First-principles data

We ran LDA on a neutral O vacancy in SiO2 (space group I4/mcm) (24-atom cell) and found that its calculated largest energy gap near the Fermi level is 3.674 eV and its calculated E_gap (HOMO-LUMO) is 3.674 eV. Measurements on undoped SiO2 (phase not stated) find a band gap of 8.8 eV. When Ga5Sb2P2As (space group P1) is calculated with PBE, the directionally averaged hole effective mass (harmonic mean) is 0.071 m_0 and the energy relative to the composition-weighted average of Ga5P4As and Ga5Sb4As in their I-4 forms is 26.72 meV/atom. When TaNbAsP (space group Pc) is calculated with PBE, the a is 4.826 angstrom, the lattice constant b is 4.818 angstrom, the unit-cell edge length c is 6.261 angstrom and the conventional unit-cell parameter β is 112.6 deg. When a (1 0 1)-oriented surface of cobalt boride Co2B (space group No. 140) (4.8 Å thin film) is calculated with LDA, the magnetic moment per atom is 0.66 μ_B/atom. We ran WC on a (1 1 1)-oriented surface of intermetallic Nb3Sn (space group No. 221) (7.2 Å thin film) (remark: doubtful: it includes the strain energy of another functional's geometry) and found that its specific surface energy is 1.80 J/m2. When the yttrium gallium oxide YGaO3 (space group No. 155) is calculated with MACE-MPA-0 (machine-learned potential), the C44 is 53.50 GPa, the Poisson's ratio (Hill) is 0.335, the longitudinal acoustic velocity (polycrystalline average) is 6.553 km s⁻¹, the polycrystalline transverse sound velocity is 3.266 km s⁻¹ and the θD from elastic constants is 470.4 K. We ran PBE on a (0 1 0)-oriented surface of indium gallium sulfide InGaS3 (space group No. 8) (3.8 Å thin film) and found that its mean NN distance is 2.270 angstrom, its slab thickness between the outermost nuclei is 2.631 angstrom and its shortest nearest-neighbor distance is 2.229 angstrom. We ran Tersoff (force field) on a (1 1 0)-oriented surface of zinc-blende GaN (space group No. 216) (9.6 Å thin film) and found that its specific surface energy is 2.04 J/m2.